Calculated properties

Compound; Space group; System; Functional; Work function φ [eV]
AuSn; -; (110) thin film, about 15 Å thick, with Ag for the outermost Au; DFT-LDA; 4.4
tetragonal Ag4Sn; I4/m; (101) surface, 3.5 Å film; r2SCAN+D3(BJ)+SOC; 4.3